Simulation summary

DFT (PBEsol) run on SrC₂ (space group C2/c, No. 15), on the lattice of CaC2 finished: mean NN distance = 1.699 angstrom, ⟨d_NN⟩ (Sr site, 10-fold coordination) = 2.748 angstrom
PBE+D3(BJ) run on In₂O₂BrI (space group P4mm, No. 99), on the lattice of Bi2O2BrI finished: mean NN distance = 2.585 angstrom, ⟨d_NN⟩ (In site, 4-fold coordination) = 2.218 angstrom
r2SCAN meta-GGA run on TiHfN (space group Pmn2₁, No. 31), +1.6% uniaxial strain along [010], other dimensions held finished: mean NN distance = 2.144 angstrom, smallest first-neighbour distance of nitrogen = 2.103 angstrom, longest N bond length in the first coordination shell = 2.237 angstrom
DFT (PBEsol) run on Bi2BrICl4, sheet, +1% biaxial strain in its plane finished: mean NN distance = 2.770 angstrom, out-of-plane distance between the outermost atoms = 3.604 angstrom, smallest first-neighbour distance of bismuth = 2.697 angstrom, longest Bi bond length in the first coordination shell = 3.064 angstrom
r2SCAN meta-GGA run on Mo₂W₅N₇ (space group P-6m2, No. 187), +2% uniaxial strain along [0001], other dimensions held finished: mean NN distance = 2.182 angstrom, smallest first-neighbour distance of nitrogen = 2.142 angstrom, longest N bond length in the first coordination shell = 2.298 angstrom
DFT (PBEsol) run on Al₈Cu₂Ni₅Ir (space group Cmmm, No. 65), +2.4% uniaxial strain along [100], other dimensions held finished: mean NN distance = 2.518 angstrom, smallest first-neighbour distance of nickel = 2.483 angstrom, longest Ni bond length in the first coordination shell = 2.542 angstrom
r2SCAN meta-GGA run on Tl₂S, two-dimensional (2D) nanosheet finished: mean NN distance = 2.912 angstrom, out-of-plane distance between the outermost atoms = 3.463 angstrom, lattice parameter a = 4.055 angstrom, ⟨d_NN⟩ (S site, 6-fold coordination) = 2.912 angstrom
DFT (PBEsol) run on ordered Hf₀.₅Ti₀.₅O₂ (space group P-4m2, No. 115), on the lattice of HfZrO4 finished: mean NN distance = 2.005 angstrom, ⟨d_NN⟩ (Ti site, 4-fold coordination) = 1.983 angstrom